Computed values

| formula | symmetry | system | method | remark | energy relative to the P213 structure [meV/atom] |
|---|---|---|---|---|---|
| cobalt monosilicide | Fm-3m, #225 | - | rSCAN | doubtful: it includes the strain energy of another functional's geometry | 755.5 |
| RuGe | F-43m, #216 | - | PET-OMat-S (machine-learned potential) | - | 797.6 |
| NiSi | P63/mmc | started as NiAs type | GGA-PBE | doubtful: it includes the strain energy of another functional's geometry | -9.04 |
| ruthenium monosilicide | P63/mmc, #194 | started as wurtzite | SCAN | - | 691.5 |
| high quartz (silicon(IV) oxide) | - | - | BKS (force field) | - | -53.60 |